Compound & Space group & Functional & Result \\
\hline
α-VTeO4 & P21/c & r2SCAN+U+rVV10 & closest V–O contact distance 1.63 Å; closest Te–O contact distance 1.86 Å \\
SrCuSb & P-6m2 & r2SCAN+rVV10 & closest Cu–Sb contact distance 2.57 Å; closest Sr–Sb contact distance 3.43 Å \\
Li2AgPuCl8 & P-1 & r2SCAN+U & closest Li–Cl contact distance 2.45 Å; closest Ag–Cl contact distance 2.48 Å; closest Pu–Cl contact distance 2.59 Å \\
Cs2Mg3VF12 & C2/m & r2SCAN+U & closest V–F contact distance 1.84 Å; closest Mg–F contact distance 1.94 Å; closest Cs–F contact distance 3.04 Å \\
Cs2GdYS4 & P-3m1 & r2SCAN+rVV10 & closest Y–S contact distance 2.77 Å; closest Gd–S contact distance 2.79 Å; closest Cs–S contact distance 3.46 Å \\
MgRh4Si6 & I-42m & r²SCAN & closest Rh–Si contact distance 2.32 Å; closest Mg–Rh contact distance 2.83 Å \\
Ca2Ag3Ge & Fmmm & r²SCAN & closest Ag–Ge contact distance 2.59 Å; closest Ca–Ag contact distance 3.21 Å \\
Mn3Cr3Nb2O16 & P1 & r2SCAN+U & closest Cr–O contact distance 1.81 Å; closest Mn–O contact distance 1.86 Å; closest Nb–O contact distance 1.87 Å \\
CsGdCu2P2 & P-3m1 & r²SCAN & closest Cu–P contact distance 2.33 Å; closest Gd–P contact distance 2.95 Å; closest Cs–Cu contact distance 3.65 Å \\
Fe2RhSn & F-43m & r²SCAN & NN Fe–Fe separation 2.65 Å; closest Fe–Rh contact distance 2.65 Å; closest Fe–Sn contact distance 2.65 Å \\
CmBr2F & R3m & r2SCAN+rVV10 & nearest-neighbour distance d(Cm–F) 2.36 Å; nearest-neighbour distance d(Cm–Br) 3.05 Å \\
BaNbO3 & P63/mmc & r²SCAN & closest Nb–O contact distance 2.06 Å; closest Ba–O contact distance 2.92 Å \\
Sr3Cu2RuO9 & P-3m1 & r2SCAN+U & closest Ru–O contact distance 1.90 Å; closest Cu–O contact distance 1.91 Å; closest Sr–O contact distance 2.68 Å \\
LaSnSb2 & P4/mmm & r2SCAN+rVV10 & closest La–Sb contact distance 3.34 Å; closest Sn–Sb contact distance 3.34 Å \\
Rb3KMg2F9 & P-3m1 & r²SCAN & closest Mg–F contact distance 1.96 Å; closest K–F contact distance 2.49 Å; closest Rb–F contact distance 2.96 Å \\
K2MoF6 & P-3m1 & r2SCAN+U & closest Mo–F contact distance 1.96 Å; closest K–F contact distance 2.76 Å \\